First-principles data

With DFT-PBEsol, we obtain for MoNbCu3Al3 (P4mm, #99) (remark: without LO-TO splitting) a highest zone-center phonon frequency of 363 cm⁻¹.
With DFT-PBEsol, we obtain for ScGaAl2N4 (Cmmm) (+0.75% uniaxial strain along [100]) (remark: without LO-TO splitting) a highest zone-center phonon frequency of 732 cm⁻¹.
With DFT-r2SCAN, we obtain for cadmoselite (CdSe) ((10-10) biaxial strain, ε = -2%) (remark: without LO-TO splitting) a highest zone-center phonon frequency of 191 cm⁻¹.
Calculations on Au2InGaO4 (Pmma, #51) with DFT-r2SCAN (remark: without LO-TO splitting) yield a highest zone-center phonon frequency of 690 cm⁻¹.
With DFT-r2SCAN, we obtain for SnSi6C (P3m1) (at 10 GPa) (remark: without LO-TO splitting) a highest zone-center phonon frequency of 636 cm⁻¹.
With HSE06+D3, we obtain for LuAlCl6 (C2, #5) (remark: without LO-TO splitting) a highest zone-center phonon frequency of 365 cm⁻¹.
Calculations on Y4LaAl5 (P4/mmm, #123) with DFT-PBEsol (remark: without LO-TO splitting) yield a highest zone-center phonon frequency of 236 cm⁻¹.
With DFT-r2SCAN, we obtain for Mg3Zn5S5Se3 (P3m1, #156) (remark: without LO-TO splitting) a highest zone-center phonon frequency of 414 cm⁻¹.
With DFT-r2SCAN, we obtain for TaMnIrAl (F-43m) (-0.75% uniaxial strain along [111]) (remark: without LO-TO splitting) a highest zone-center phonon frequency of 327 cm⁻¹.
With PBEsol+D3(BJ), we obtain for ICl (Cmcm, #63) (remark: doubtful: it relaxed to a cell whose proportions differ from the given one's by over 8%; without LO-TO splitting) a highest zone-center phonon frequency of 265 cm⁻¹.
With DFT-r2SCAN, we obtain for LiAlS2 (R-3m) (remark: without LO-TO splitting) a highest zone-center phonon frequency of 607 cm⁻¹.
With PBEsol+D3, we obtain for BaSnF6 (Fm-3m) (remark: without LO-TO splitting) a highest zone-center phonon frequency of 573 cm⁻¹.